{"compound": "Al3In9S14", "space_group": "Pm", "method": "DFT-PBEsol", "remark": "doubtful: the cell and its end members may not have kept one structure", "enthalpy of mixing ΔH_mix from the P21/m end members In6S7 and Al6S7 [meV atom⁻¹]": 10.83}